| compound | space group | system | theory | remark | result | experiment |
|---|---|---|---|---|---|---|
| TiRh3 | Pm-3m | - | DFT (r2SCAN) | - | cell length a 3.8211 Å | a = 3.823 Å (AuCu3 type, alloys with 73 to 80 at.% Rh) |
| SbI3 adsorbed on the clean Cu(111) surface | - | coverage 1.14 per nm², reacted: split into Sb (on Cu) and 3 × I (on Cu), 3 I-Sb bonds opened | r2SCAN+rVV10 | - | summed Bader charge over the original adsorbate atoms -0.83 e; work function change upon adsorption -0.19 eV | - |
| non-polar orthorhombic (Pbcn) HfO2 with Ta on 6.25% of the cation sites and N on 3.12% of the anion sites | - | stress-free, one quasi-random Hf30Ta2O62N2 cell | HSE06 on r2SCAN+rVV10 geometries | not checked against measurements | calculated Eg (counting any defect levels) 5.2 eV | - |
| methylated silica glass (SiCOH) with three Si atoms per methyl group (simulation cell Si30C10O55H30) | - | reaction Si-CH3 + NH3 → Si-NH2 + CH4 of one molecule with one Si-CH3 bond, at one 1.84 Å bond picked for a low transition state, with the attacked Si bonded to 3 O and 1 C, and the leaving C to 3 H and 1 Si at angles of 107°, 113° and 114° to the bond, in the product | r2SCAN+rVV10 | the glass is a bond-switching model | net atomic charge on the attacked Si (Bader) 3.23 e; Bader charge on the N atom of the molecule -1.64 e | - |
| GaAs | F-43m, cubic | under a constant hydrostatic pressure of 4 GPa, in shear on (111) along [11-2], other stresses relaxed, stress and strain counted from the hydrostatic state | RPBE | - | shear force per unit deformed area at 21% shear strain 4.60 GPa; shear force per unit deformed area at 24.5% shear strain 4.84 GPa; shear force per unit deformed area at 28% shear strain 4.90 GPa; shear force per unit deformed area at 31.5% shear strain 4.84 GPa; shear force per unit deformed area at 35% shear strain 4.66 GPa | - |
| Ge–Si bond cleavage in GeH2(SiH3)-SiH3 (SiGe cluster model) by two HF molecules in aqueous solution | - | 3 further explicit waters, etchant at 1 mol/L, its parts already together, direct path with no adduct | r2SCAN-D4/SMD//B3LYP-D4 | this method missed its lab check; ωB97M-V's barriers for Ge and SiGe are far above those from measured etch rates | effective activation Gibbs energy at 25 °C (maximum rise above the lowest preceding minimum, reactants included) 171.8 kJ mol⁻¹; decadic logarithm of the Eyring–Polanyi rate per bond in s⁻¹ at 25 °C with the pre-formed etchant complex at 1 mol dm⁻³ -17.3 | - |
| Si-O cleavage by aqueous HF/CH3COOH in a Si(OH)3-OSiH3 cluster representing SiO2 | - | 3 further explicit waters, etchant at 1 mol/L, its parts already together, associative path | PBE0-D3(BJ)/SMD//B3LYP-D4 | this method missed its lab check; in ωB97M-V/SMD it lies below a neighboring minimum, so is no barrier from that side | Gibbs free energy change from the isolated reactants to the second transition state (hydrogen transfer) at 25 °C 29.0 kJ mol⁻¹; ΔG‡ of TS4 (Si–O bond scission) measured from the separated reactants at 25 °C 47.1 kJ mol⁻¹ | - |
| O vacancy near the interface of SiO2 on Si0.75Ge0.25(110) strained to Si | - | 0.9 Å into the amorphous SiO2 from interface 2, at a site bonded to 2 Si | HISS | one site in one model; shallow levels aren't counted | stable charge state across the Si0.75Ge0.25 band gap 0.00 e | - |
| the gas-phase dissociation NO2 → NO + O | - | - | PBE0-D3(BJ)//ωB97X-D3(BJ) | not checked against measurements | energy required to break the bond at T = 0 K 3.37 eV | - |
| a shorted capacitor of polar (Pca21) Hf0.5Zr0.5O2 (001) between Ti-ended TiN(111) electrodes | - | 8 cation planes thick, ordered alloy, rock-salt TiN strained to fit the film, abrupt single-domain model, polarization counted from cubic fluorite, with 1/2 N added for each outermost cation at its top interface, at the bottom electrode | PBEsol on r2SCAN+rVV10 geometries | the same calculation in r2SCAN+rVV10 missed its lab check; a band edge is near the Fermi level in r2SCAN+rVV10, so carriers may spill into the film; includes any change in the interface's bonding | ΔΦB for electrons (P away from electrode − P toward electrode) 0.28 eV | - |
| CH2CH* + O* → C2H2* + OH* step on the (0001) surface of Co | - | - | r2SCAN+rVV10//rev-vdW-DF2 | not checked against measurements | reaction energy at infinite separation of the adsorbed species -0.81 eV | - |
| bare NiAl(110) | - | C atom (bonded to 3 H and Al) of intact adsorbed AlMeCl2, coverage 1.08 per nm² | RPBE ΔSCF on r2SCAN+rVV10 geometries | its lab check passed, but had no case like this | C 1s binding energy (referenced to the Fermi level, calibrated to one measured line) 283.16 eV | - |
| one La atom replacing Hf in the W(001)/o-Hf0.5Zr0.5O2/W(001) structure | - | 2.4 Å from the electrode's outer plane at interface 1, at a site bonded to 6 O, 7.5×10¹³ per cm² | DFT (PBEsol) | one site in one model; includes another atom's leaving its site; not checked against measurements | E_form at the electrode EF vs. dhcp La and hcp Hf -0.84 eV | - |
| Rh | Fm-3m, cubic | hafnium replacing rhodium at the intrinsic stacking fault on the (111) plane | DFT (r2SCAN) | this method missed its lab check | Δγ per 1% of sites (dilute random solution estimate) -18.1 mJ/m² | - |
| gas-phase reaction Al(N(CH3)2)2(EtCp) → Al(cyclo[C(CH2)CHCHCHCH])(N(CH3)2)2 + CH3 | - | - | r2SCAN-D4//PBE0-D3(BJ) | not checked against measurements | ΔH_rxn at 298 K 280.2 kJ mol⁻¹ | - |
| MoH2Cp2 adsorbed on Mo(110) precovered with 4.6 NH per nm² | - | 1.75 nm² cell | rev-vdW-DF2 | - | shortest molybdenum-molybdenum bond from adsorbate to surface 2.70 Å; minimum adsorbate–surface C–Mo distance 2.17 Å; minimum adsorbate–surface H–Mo distance 1.92 Å; maximum C-C bond length within the adsorbate 1.50 Å; longest intra-adsorbate Mo-C bond length 2.42 Å; longest intra-adsorbate Mo-H bond length 2.12 Å | - |
| amorphous SiO2 with 4.1 OH/nm² | - | reaction O-H* + MoCl5 → O-MoCl4* + HCl at a full inhibitor layer of ethanol (bound by EtOH + OH* → C2H5O* + H2O; 3.4 per nm²), less one molecule per cell,, 1.45 nm² cell, gas at 10 Pa | transition-state theory on HSE06-D3(BJ)//r2SCAN+rVV10 | not checked against measurements; from a constrained structure, not a true saddle; one patch of a glass that a learned potential made; the slab has a lower form; with estimated vibrations | Arrhenius activation energy Ea with the adsorbed state as initial state, T = 400 °C 0.73 eV; log10 of the rate constant from the adsorbed state in s⁻¹ at 400 °C 7.7; base-10 logarithm of the reactive sticking coefficient, 400 °C -2.0 | - |
| the gas-phase reaction GaH2(OSiMe3) → GaH + SiMe3(OH) | - | - | transition-state theory on CCSD(T)//PBE0-D3(BJ) | not checked against measurements | log10 of the first-order rate coefficient at the high-pressure limit, in s⁻¹, at 200 °C -12.8; log10 of the first-order rate coefficient at the high-pressure limit, in s⁻¹, at 300 °C -8.1; log10 of the first-order rate coefficient at the high-pressure limit, in s⁻¹, at 400 °C -4.9 | - |
| indium zinc oxide (amorphous, 1 In per 3 Zn) | - | O atom (neighbours Zn at 1.95 Å (which has 4 O), Zn at 1.97 Å (4 O), Zn at 1.98 Å (4 O), Zn at 2.00 Å (5 O); 2.35 Å from the defect) at interstitial H (charge 0; as H on metal; nearest metals Zn at 1.7 Å, Zn at 1.8 Å, Zn at 2.8 Å, Zn at 2.9 Å and In at 2.9 Å) | HSE06 on r2SCAN geometries | a learned potential made the glass; the structure isn't a minimum in HSE06; this form is never the stable one in HSE06 | s-channel spin population in the atom's projector augmented-wave sphere 0.005 electrons; α minus β p-electron population in the atom's PAW sphere 0.143 electrons | - |
| amorphous InGaZnO4 quenched at 270 K/ps | - | In atom (neighbours O at 2.04, 2.12, 2.16, 2.20, 2.27 and 2.36 Å; nearest metal Ga at 3.11 Å), defect-free, quenched sample 5 | LAK ΔSCF on r2SCAN geometries | not checked against measurements; a learned potential made the glass | EB(In 3d) − ⟨EB(In 3d, defect-free film)⟩ -0.20 eV | - |
| orthorhombic (Pca2_1) Hf0.5Zr0.5O2(001) ferroelectric capacitor with Ir(110) electrodes at zero bias | - | 8 cation planes thick, ordered alloy, fcc Ir strained to fit the film, abrupt single-domain model, polarization counted from cubic fluorite, polarized from bottom to top, with one O vacancy in the outermost layer at the top interface, one per 79 Å², neutral cell | r2SCAN+rVV10 | not checked against measurements; includes a change in the film far from the defect | vacancy creation energy referred to O2 at 0 K, with no correction 3.74 eV | - |
| polar orthorhombic HfO2 with Si substituting for 6.25% of the cations | - | clamped to the polar phase's (111) plane at -2% biaxial strain, in its own lowest orientation, one quasi-random Hf30Si2O64 cell | HSE06 on r2SCAN+rVV10 geometries | not checked against measurements | energy relative to the polar orthorhombic Pca2_1 film -1.4 meV per formula unit | - |
| Sr + I system (two neutral atoms in free space) | - | lowest electronic state found, head-on collision, by centre-of-mass energy | scalar-relativistic r2SCAN | not checked against measurements | apsis of the collision at 1 eV 2.199 Å; apsis of the collision at 3 eV 2.103 Å; apsis of the collision at 10 eV 1.897 Å; apsis of the collision at 30 eV 1.618 Å; apsis of the collision at 100 eV 1.263 Å; apsis of the collision at 300 eV 0.964 Å | - |
| Σ5 (001) twist grain boundary in CsCl-type RuAl | - | - | DFT (r2SCAN) | not checked against measurements; a lower structure may exist | work of separation relative to the crystal's relaxed free surfaces 3.93 J/m² | - |
| wurtzite GaN with 8.33% Zn and 8.33% Si on the cation sublattice | - | (0001) film at -2% biaxial strain, one quasi-random Ga40Zn4Si4N48 cell | DFT (PBEsol) | not checked against measurements | ε11^S (static, ⊥ c) 9.83; ε33^S (static) 11.32 | - |
| W adatom on free-standing monolayer 2H-WS2 | - | - | hybrid DFT (HSE06) | the same atoms are lower as another defect; such values missed their lab check | (+/0) thermodynamic transition level above the valence band edge 0.85 eV; donor ionization energy (+/0) 1.51 eV; (+1/0) charge transition level relative to the vacuum level -5.27 eV; acceptor ionization energy (0/-) 2.10 eV; (0/-) thermodynamic transition level below the conduction band edge 0.26 eV; (0/-1) charge transition level relative to the vacuum level -4.01 eV | - |
| (-111)-oriented monoclinic ZrO2 after surface hydroxylation (4.5 × 10¹⁴ OH/cm² in bridging sites) | - | surface Zr atom (bonded to 7 O; 1.2 Å below the surface's top heavy atom; one of 3 alike) | r2SCAN ΔSCF on r2SCAN+rVV10 geometries | its lab check passed, but had no case like this; its calibration, in a metal, may not carry over; less sure for a transition metal in a compound | Zr 3d5/2 core ionization energy (vacuum-level reference, calibrated using one measured peak) 186.55 eV | - |
| [NbF7]2− in water | - | capped trigonal prismatic, singlet | ωB97M-V/SMD//B3LYP-D4 with no outer waters | - | min. Nb-F Wiberg bond order (WBO) 0.56; maximum Nb–F Wiberg bond index 0.62 | - |
| Ru2Si | Pnma, orthorhombic | freestanding 0.45-nm-diameter nanowire oriented along the [010] direction, 5 atoms per repeat, as Ru3Si2, 300 K, current along the wire | PBEsol on rescaled r2SCAN geometries | not checked against measurements | conductance in the ballistic limit 2.04 G₀; ballistic conductance per unit area 0.984 ×10¹⁵ S/m²; ballistic conductance per unit area relative to bulk 1.31; conductivity relative to bulk at the same constant relaxation time 1.96; majority-spin ballistic conductance fraction G_maj/(G_maj + G_min) 43 % | - |
| Co(NO) adsorbed on Si-terminated CoSi2(111) precovered with 2.7 Co per nm² | - | 1.12 nm² cell | rev-vdW-DF2 | this method missed its lab check on clean surfaces; the program warned about an electronic state | energy of formation from Co(s), NH3(g), H2O(g) and H2(g) 1.45 eV; change in E_ads with respect to the pristine surface (positive = less strongly bound) 0.29 eV | - |
| a 5-layer stack of MoS2 in AbA CaC AbA BaB AcA stacking | - | sites lettered from the bottom, anions in capitals | rev-vdW-DF2 | not checked against measurements | lattice constant (fixed at the monolayer value) 3.163 Å; binding energy per interface between layers 22.68 meV/Å²; electrostatic potential difference (vacuum above minus vacuum below) -63.1 mV; vertical electric polarisation P_2D (upwards taken as positive) -0.559 pC/m | - |
| adsorbate-free W(110) surface | - | ordered monolayer of the alkyne C20H38 (R-C≡CH → RCC* + ½ H2, R = octadecyl) | rev-vdW-DF2 | not checked against measurements; a small difference, which magnifies errors | differential reaction energy per molecule from 3.54 to 4.04 molecules/nm² (negative = favorable) -3.4 eV; differential reaction energy per molecule from 4.04 to 4.72 molecules/nm² (negative = favorable) -5.8 eV | - |